Calculated properties

With PBE0, we obtain for half-Heusler TiPtGe [F-43m] a calculated maximum gap around the Fermi energy of 2.325 eV and a calculated energy gap between occupied and unoccupied states of 2.325 eV.
Calculations on a (001)-oriented surface of LiCaSb [No. 62] (8.2 Å thick layer) with PBEsol yield an average nearest-neighbor distance ⟨d_NN⟩ of 2.848 Å, a slab thickness between the outermost nuclei of 6.882 Å and a minimum distance between any two atoms of 2.719 Å.
Calculations on a (100)-oriented surface of BaPd2Sn2 [No. 129] (4.7 Å thick layer) with HSE06 yield a calculated bandgap of 0.0 eV.
With HSE06, we obtain for MoRh2Zn [No. 123] a calculated bandgap of 0.0 eV.
With PBEsol, we obtain for Pd2CdIn5 [No. 38] an average volume per atom of 21 Å3/atom.
With r²SCAN, we obtain for CsRbVF2Br4 [No. 119] a magnetization M of 0.1 μ_B/atom.
Calculations on SrCaZr2O6 [No. 31] with r²SCAN yield an average nearest-neighbor distance around Ca (CN = 8) of 2.593 Å.
With HSEsol+SOC, we obtain for a (010)-oriented surface of ScBi3S6 [No. 11] (7.7 Å thick layer) a conduction band minimum below the vacuum level of 4.4 eV.
Calculations on a (11-20)-oriented surface of GdTlSe2 [No. 166] (8.3 Å thick layer) with HSEsol yield a conduction band minimum below the vacuum level of 2.8 eV.
With PET-OMat-S (machine-learned potential), we obtain for a (010)-oriented surface of CaMgNi2In4 [No. 38] (4.2 Å thick layer) a surface energy σ of 0.8 J/m^2.
With r²SCAN+rVV10, we obtain for a (100)-oriented surface of CoTi2Ge2 [No. 127] (6.1 Å thick layer) a surface energy σ of 2.0 J/m^2.
With r²SCAN, we obtain for a (100)-oriented surface of YZrBi [No. 139] (6.4 Å thick layer) an average nearest-neighbor distance ⟨d_NN⟩ of 3.094 Å, a slab thickness between the outermost nuclei of 4.539 Å and a minimum distance between any two atoms of 2.986 Å.